HSE06 ΔSCF gives an O atom (bonded to 1 Sn at 1.92 Å, 1 Ga at 1.92 Å and 1 In at 2.07 Å; bonded to the added Sn; 2.3 Å into the amorphous InGa3Zn2O8 from the interface) at Sn on Ga's site with added H (charge +2; 2.3 Å into the amorphous InGa3Zn2O8 from the interface) in a stack of non-crystalline HfO2 layer over a non-crystalline InGa3Zn2O8 underlayer (remark: atoms' shifts narrowly missed their lab check; one small model of the interface; includes a wider rearrangement of the stack; atoms move off their sites) an O 1s CLS vs. mean BE inside defect-free a-InGa3Zn2O8 of -0.04 eV.
r2SCAN ΔSCF predicts that an O atom (of a hydroxyl; neighbours Zn at 1.99 Å (which has 4 O), In at 2.17 Å (6 O), Ga at 2.27 Å (5 O); H at 0.982 Å; 0.98 Å from the defect) at interstitial H (charge +1; as a hydroxyl; nearest metals Zn at 2.3 Å, Ga at 2.6 Å, Ga at 2.7 Å, In at 2.9 Å and Zn at 2.9 Å) in amorphous In-Ga-Zn oxide (In:Ga:Zn = 1:1:4) (remark: a learned potential made the glass; without the cell's charged background, about 0.2 eV higher per unit of positive charge) has an O 1s chemical shift in binding energy, referenced to the average of all O sites in the defect-free film of 1.10 eV.
PBEsol ΔSCF on r2SCAN+rVV10 geometries predicts that an O atom (in a molecule with no bond to the surface; bonded to C; one of 2 alike) of intact adsorbed RuCpEt(CO)2 on (101) face of alpha-cristobalite SiO2 carrying 4.9 hydroxyls per square nanometre as single silanols (coverage = 0.61/nm2) (remark: not checked against measurements) has a core-level O 1s binding-energy shift (relative to O bonded to C in gaseous RuCpEt(CO)2) of 0.25 eV.
HSE06 ΔSCF on r2SCAN geometries gives an O atom (neighbours In at 2.02 Å (which has 4 O), In at 2.09 Å (5 O), In at 2.16 Å (5 O); 2.61 Å from the defect) at an O vacancy (charge 0; the missing O was bonded to 1 In, 1 Ga and 1 Zn; nearest metals Zn at 1.6 Å, Ga at 1.6 Å, In at 2.2 Å, Ga at 3.2 Å and Ga at 3.7 Å) in non-crystalline In–Ga–Zn oxide with [In]:[Ga]:[Zn] = 3:2:1 (remark: not checked against measurements; a learned potential made the glass) an O 1s chemical shift in binding energy, referenced to the average of all O sites in the defect-free film of -0.15 eV.
PBEsol ΔSCF on r2SCAN+rVV10 geometries gives an O atom (in CH3O3S; bonded to S; accepting an H bond from O; one of 2 alike) of the adsorbed product of the step OH* + MeSO3H → O3SMe* + H2O on hydroxylated β-Ga2O3(010) at a terminal OH coverage of 5.8 nm⁻² and a bridging OH coverage of 5.8 nm⁻² (coverage = 0.73/nm2) (remark: not checked against measurements; the product may have lower forms) a shift in oxygen 1s binding energy from that of oxygen bonded to sulfur in methanesulfonic acid vapor of -1.59 eV.
HSE06 ΔSCF on r2SCAN geometries gives an O atom (of a hydroxyl; neighbours Ga at 1.88 Å (which has 4 O), In at 2.15 Å (6 O); H at 0.988 Å; 0.99 Å from the defect) at interstitial H (charge +1; as a hydroxyl; nearest metals Ga at 2.4 Å, In at 2.5 Å, Ga at 2.5 Å, Ga at 2.8 Å and Ga at 3.0 Å) in amorphous In-Ga-Zn oxide (In:Ga:Zn = 2:3:1) (remark: a learned potential made the glass; includes a lasting rearrangement of the glass; without the cell's charged background, about 0.2 eV higher per unit of positive charge) an O 1s chemical shift in binding energy, referenced to the average of all O sites in the defect-free film of 1.66 eV.
r2SCAN ΔSCF predicts that an O atom (neighbours In at 2.05 Å (which has 6 O), In at 2.19 Å (5 O), In at 2.21 Å (6 O); 3.93 Å from the defect) at an O vacancy holding one H (charge -1; as H on metal; the missing O was bonded to 1 In and 2 Ga; nearest metals Ga at 1.7 Å, Ga at 1.9 Å, In at 2.2 Å, In at 3.2 Å and Ga at 3.5 Å) in amorphous In-Ga oxide (In:Ga = 1:2) (remark: not checked against measurements; a learned potential made the glass; the structure isn't a minimum in HSE06; metals trap two of the electrons, and in HSE06 such forms are almost never as stable as charge +1; without the cell's charged background, about 0.2 eV higher per unit of positive charge) has an O 1s chemical shift in binding energy, referenced to the average of all O sites in the defect-free film of -1.09 eV.
HSE06 ΔSCF on r2SCAN geometries gives an O atom (neighbours Zn at 1.95 Å (which has 3 O), Zn at 1.97 Å (4 O), Zn at 2.02 Å (4 O), Zn at 2.02 Å (4 O); 2.99 Å from the defect) at an O vacancy (charge 0; the missing O was bonded to 2 Ga and 1 Zn; nearest metals Ga at 1.5 Å, Ga at 1.5 Å, Zn at 2.1 Å, Zn at 3.0 Å and Zn at 3.4 Å) in amorphous Ga-Zn oxide (Ga:Zn = 1:5) (remark: not checked against measurements; a learned potential made the glass) an O 1s chemical shift in binding energy, referenced to the average of all O sites in the defect-free film of 0.14 eV.
PBEsol ΔSCF on HSE06 geometries predicts that an O atom (bonded to 3 Al at 1.73 to 1.88 Å; 1.8 Å from the defect's centre; 4.8 Å into the amorphous Al2O3 from the interface) at an O vacancy (charge +2; 4.2 Å into the amorphous Al2O3 from the interface) in a stack of non-crystalline ZrO2 layer over a non-crystalline Al2O3 underlayer (remark: atoms' shifts narrowly missed their lab check; one small model of the interface; includes a wider rearrangement of the stack) has an O 1s core-level shift relative to the same atom in the defect-free structure of 0.38 eV, an initial-state term of ΔEB(O 1s) relative to the same atom in the defect-free model of 0.45 eV and a final-state component of the O 1s CLS vs. the same atom in the defect-free cell of -0.07 eV.
r2SCAN ΔSCF gives an O atom (neighbours Zn at 2.03 Å (which has 4 O), Zn at 2.03 Å (4 O), In at 2.12 Å (5 O), In at 2.21 Å (5 O)) in amorphous In-Zn oxide (In:Zn = 1:1) (defect-free, quenched sample 7) (remark: not checked against measurements; a learned potential made the glass) an O 1s chemical shift in binding energy, referenced to the average of all O sites in the defect-free film of 0.37 eV.
PBEsol ΔSCF on r2SCAN+rVV10 geometries predicts that an O atom (in ClMoO2; bonded to Mo; one of 2 alike) of the adsorbed product of the step MoO2Cl2 → MoO2Cl* + Cl* on pristine gold (111) substrate (coverage = 0.86/nm2) (remark: not checked against measurements; the real surface's full reconstruction is left out; the product may have lower forms) has an O 1s binding energy shift relative to O bonded to Mo in gas-phase MoO2Cl2 (work function of the adsorbate-free surface added) of -3.28 eV.
PBEsol ΔSCF on r2SCAN+rVV10 geometries predicts that an O atom (bonded to Mo, and to Ta of the surface) of intact adsorbed MoO2Cl2 on amorphous Ta2O5 with 4.7 OH groups/nm² (coverage = 0.79/nm2) (remark: not checked against measurements; one small patch, and a learned potential made the glass; the surface is metastable, as it has a lower form) has a ΔBE(O 1s) vs. O bonded to Mo in MoO2Cl2(g) of -2.76 eV.
r2SCAN ΔSCF on HSE06 geometries gives an O atom (bonded to 1 Mg at 2.10 Å and 3 In at 2.10 to 2.23 Å; bonded to the added Mg; 2.4 Å into the bixbyite In2O3 from the interface) at Mg on In's site with added H (charge 0; 3.8 Å into the bixbyite In2O3 from the interface) in a stack of amorphous Al2O3 on the (001) surface of bixbyite In2O3 (remark: atoms' shifts narrowly missed their lab check; one small model of the interface) an O 1s core-level shift relative to the same atom in the defect-free structure of -0.28 eV.
LAK ΔSCF on r2SCAN geometries gives an O atom (neighbours In at 2.08 Å (which has 5 O), In at 2.12 Å (5 O), In at 2.21 Å (6 O), Zn at 2.25 Å (5 O); 3.72 Å from the defect) at an O vacancy holding two H (charge 0; as two H on metals; the missing O was bonded to 3 In; nearest metals In at 1.8 Å, In at 2.3 Å, In at 2.4 Å, In at 3.1 Å and In at 3.3 Å) in amorphous In-Zn oxide (In:Zn = 5:1) (remark: not checked against measurements; a learned potential made the glass) an O 1s chemical shift in binding energy, referenced to the average of all O sites in the defect-free film of -0.30 eV.
r2SCAN ΔSCF gives an O atom (neighbours Ga at 1.81 Å (which has 4 O), Ga at 1.82 Å (4 O); 3.42 Å from the defect) at an O vacancy with one H 2.1 Å away (charge -1; as H on metal; the missing O was bonded to 1 In, 1 Ga and 1 Zn; the metals nearest to the vacant site are Zn at 1.5 Å, Ga at 1.6 Å, In at 2.4 Å, Ga at 3.1 Å and Zn at 3.3 Å) in amorphous In-Ga-Zn oxide (In:Ga:Zn = 1:3:2) (remark: not checked against measurements; a learned potential made the glass; the structure isn't a minimum in HSE06; metals trap two of the electrons, and in HSE06 such forms are almost never as stable as charge +1; without the cell's charged background, about 0.2 eV higher per unit of positive charge) an O 1s chemical shift in binding energy, referenced to the average of all O sites in the defect-free film of -0.66 eV.
HSE06 ΔSCF on r2SCAN geometries predicts that an O atom (neighbours Zn at 2.02 Å (which has 3 O), In at 2.16 Å (5 O), In at 2.20 Å (6 O), In at 2.24 Å (6 O); 3.2 Å from the defect) at interstitial H (charge -1; as H on metal; nearest metals Zn at 1.6 Å, Zn at 1.7 Å, In at 2.9 Å, In at 3.3 Å and Zn at 3.6 Å) in amorphous In-Zn oxide (In:Zn = 2:1) (remark: not checked against measurements; a learned potential made the glass; usually not the lowest form at this charge; includes a lasting rearrangement of the glass; without the cell's charged background, about 0.2 eV higher per unit of positive charge) has an O 1s chemical shift in binding energy, referenced to the average of all O sites in the defect-free film of 0.26 eV.
r2SCAN ΔSCF gives an O atom (neighbours Ga at 1.81 Å (which has 4 O), Zn at 1.95 Å (4 O), In at 2.19 Å (6 O)) in non-crystalline In–Ga–Zn oxide with [In]:[Ga]:[Zn] = 1:2:1 (pristine, quenched model 7) (remark: not checked against measurements; a learned potential made the glass) an O 1s chemical shift in binding energy, referenced to the average of all O sites in the defect-free film of -0.36 eV.
r2SCAN ΔSCF on r2SCAN+rVV10 geometries gives an O atom (bonded to N of the surface) of reacted O3 (split into OH (with H from the slab, on Si), O (on Si) and O (on N)) on β-Si3N4(0001) with 6.0 Si-H and 6.0 NH per nm² (coverage = 0.67/nm2) (remark: not checked against measurements; other products may be lower; less sure, as electrons probably drifted into a level that the hole pulls down) an O 1s BE shift (reference: O attached to O in O3 vapor) of -4.98 eV and an O 1s final-state shift with respect to O bound to O in gas-phase O3 of -3.52 eV.
HSE06 ΔSCF predicts that an O atom (bonded to 4 Hf at 2.11 to 2.53 Å; 4.5 Å from the defect's centre; 3.4 Å into the amorphous HfO2 from the other interface) at an O vacancy (charge +2; 4.1 Å into the amorphous HfO2 from the interface) in a stack of non-crystalline HfO2 layer over a non-crystalline Al2O3 underlayer (remark: atoms' shifts narrowly missed their lab check; one small model of the interface) has an O 1s core-level shift relative to the same atom in the defect-free structure of 0.35 eV.
HSE06 ΔSCF on r2SCAN geometries predicts that a Pt_Hf center in ordered Hf0.5Zr0.5O2 (Pc) (polar orthorhombic phase, Hf and Zr in alternate (001) planes, charge -4, atom: O with 1 Pt at 2.03 Å, 2 Zr at 2.06 to 2.57 Å, 1 Hf at 2.10 Å and 2 O at 2.52 to 2.53 Å, 2.0 Å from the defect) (remark: such values missed their lab check) has an O 1s XPS chemical shift vs. the equivalent site in the defect-free crystal of -0.45 eV and an O 1s core-level shift with respect to the site-averaged pristine bulk value of -0.69 eV.
LAK ΔSCF on r2SCAN geometries gives an O atom (neighbours Ga at 1.83 Å (which has 4 O), Ga at 1.87 Å (5 O), Zn at 1.98 Å (4 O)) in amorphous ternary oxide containing gallium and zinc in a mole ratio of 2 to 1 (pristine, quenched model 3) (remark: not checked against measurements; a learned potential made the glass) an O 1s chemical shift in binding energy, referenced to the average of all O sites in the defect-free film of 0.07 eV.
RPBE ΔSCF on r2SCAN+rVV10 geometries gives an O atom (in C4FeO4; bonded to C; one of 4 alike) of reacted Fe(CO)5 (split into C4FeO4 (on Cu) and CO (on Cu)) on bare Cu(111) (coverage 1.14 per nm²) (remark: not checked against measurements; other products may be lower) a ΔEB(O 1s) + Φ(adsorbate-free surface), relative to the average over 5 O bonded to C in gaseous Fe(CO)5 of -3.66 eV.
HSE06 ΔSCF on r2SCAN geometries gives an O atom (of a hydroxyl; neighbours Zn at 1.96 Å (which has 4 O), Zn at 2.06 Å (4 O), In at 2.22 Å (6 O); H at 0.984 Å; 0.98 Å from the defect) at interstitial H (charge +1; as a hydroxyl; nearest metals Zn at 2.4 Å, Zn at 2.4 Å, In at 2.7 Å, In at 2.9 Å and Ga at 3.0 Å) in non-crystalline In–Ga–Zn oxide with [In]:[Ga]:[Zn] = 3:1:1 (remark: a learned potential made the glass; without the cell's charged background, about 0.2 eV higher per unit of positive charge) an O 1s chemical shift in binding energy, referenced to the average of all O sites in the defect-free film of 1.53 eV.
r2SCAN ΔSCF gives an O atom (neighbours In at 2.03 Å (which has 6 O), In at 2.08 Å (5 O), In at 2.08 Å (6 O)) in amorphous In-Ga-Zn oxide (In:Ga:Zn = 2:1:3) (defect-free, quenched sample 4) (remark: not checked against measurements; a learned potential made the glass) an O 1s chemical shift in binding energy, referenced to the average of all O sites in the defect-free film of -0.47 eV.
HSE06 ΔSCF predicts that an O atom (bonded to 1 H at 1.02 Å and 2 Ga at 1.86 to 2.02 Å; bonded to the added H; 4.2 Å into the amorphous InGaZnO4 from the interface) at a Ga vacancy with added H (charge -2; 3.0 Å into the amorphous InGaZnO4 from the interface) in a stack of non-crystalline SiO2 layer over a non-crystalline InGaZnO4 underlayer (remark: atoms' shifts narrowly missed their lab check; one small model of the interface; includes a wider rearrangement of the stack) has an O 1s core-level shift relative to the same atom in the defect-free structure of -0.09 eV.
HSE06 ΔSCF on r2SCAN geometries predicts that an O atom (neighbours Ga at 1.85 Å (which has 5 O), In at 2.17 Å (6 O), In at 2.23 Å (7 O), Zn at 2.46 Å (5 O); 2.44 Å from the defect) at interstitial H (charge -1; as H on metal; nearest metals Zn at 1.6 Å, In at 1.9 Å, Ga at 2.8 Å, In at 2.9 Å and Ga at 3.0 Å) in amorphous In-Ga-Zn oxide (In:Ga:Zn = 4:1:1) (remark: not checked against measurements; a learned potential made the glass; usually not the lowest form at this charge; includes a lasting rearrangement of the glass; without the cell's charged background, about 0.2 eV higher per unit of positive charge) has an O 1s chemical shift in binding energy, referenced to the average of all O sites in the defect-free film of -0.92 eV.
LAK ΔSCF on r2SCAN geometries gives an O atom (neighbours Ga at 1.88 Å (which has 4 O), Zn at 1.97 Å (4 O), Ga at 2.00 Å (6 O)) in amorphous Ga-Zn oxide (Ga:Zn = 1:1) (defect-free, quenched sample 7) (remark: not checked against measurements; a learned potential made the glass) an O 1s chemical shift in binding energy, referenced to the average of all O sites in the defect-free film of -0.08 eV.
HSE06 ΔSCF on r2SCAN geometries gives Ge_Y–Ge_Y in C-type yttria (charge -2, on the Y site with 6 O at 2.25 to 2.33 Å and the Y site with 6 O at 2.28 Å, atom: O with 1 Ge at 1.86 Å and 2 Y at 2.18 to 2.44 Å, 1.9 Å from the defect) (remark: such values missed their lab check) an O 1s BE shift vs. pristine crystal of -0.93 eV.
LAK ΔSCF on r2SCAN geometries predicts that an O atom (neighbours Ga at 1.83 Å (which has 4 O), Zn at 1.98 Å (5 O), Zn at 2.02 Å (4 O), In at 2.24 Å (6 O); 2.24 Å from the defect) at an O vacancy (charge +2; the missing O was bonded to 2 Ga and 2 Zn; nearest metals Ga at 2.1 Å, Zn at 2.2 Å, Zn at 2.3 Å, Ga at 2.4 Å and In at 3.4 Å) in amorphous phase of InGaZnO4 (3 K/ps quench) (remark: not checked against measurements; a learned potential made the glass; without the cell's charged background, about 0.2 eV higher per unit of positive charge) has an O 1s chemical shift in binding energy, referenced to the average of all O sites in the defect-free film of -0.03 eV.
r2SCAN ΔSCF on HSE06 geometries gives an O atom (bonded to 2 Ge at 1.73 to 1.75 Å with an angle of 129°; 2.7 Å from the defect's centre; 4.0 Å into the amorphous GeO2 from the interface) at an O vacancy (charge 0; 1.5 Å into the amorphous GeO2 from the interface) in a stack of GeO2 layer on the (001) surface of germanium (remark: atoms' shifts narrowly missed their lab check; one small model of the interface) an O 1s CLS vs. mean BE inside defect-free a-GeO2 of -0.51 eV.
RPBE ΔSCF on r2SCAN+rVV10 geometries gives an O atom (bonded to C, and to Mo of the surface; one of 2 alike) of intact adsorbed dicobalt hexacarbonyl tert-butylacetylene on pristine molybdenum (110) substrate (coverage = 0.65/nm2) (remark: not checked against measurements; partly dissociated, with a bond stretched by over 18%) a ΔEB(O 1s) + Φ(adsorbate-free surface), relative to gaseous Co2(CO)6(HC≡CtBu), O bonded to C of -4.13 eV.
PBEsol ΔSCF on r2SCAN+rVV10 geometries predicts that a surface O atom (bonded to 2 La, and to Hf of the adsorbate; 0.2 Å below the adsorbate-free surface's top heavy atom) beside the adsorbed product of the step O-Hf(NMe2)3* + H2O → O-Hf(NMe2)2(OH)* + HNMe2 (earlier: Hf(NMe2)4 binds at O-H and loses NMe2 as HNMe2) on hydroxyl-covered hexagonal La2O3(0001) bearing 10.0 OH groups per square nanometer (coverage = 0.83/nm2) (remark: its lab check passed, but had no case like this; one of several forms of this termination; the surface is metastable, as it has a lower form; the substrate's O line converged slowly; the product may have lower forms; a little less sure, as it converged slowly) has a XPS chemical shift of O 1s from the substrate component of 0.26 eV.